## ScNi5 (space group #216), (111) biaxial strain, ε = +1.6%
MVS results
density of states within about 0.2 eV of the Fermi level: 1.387 states/eV per atom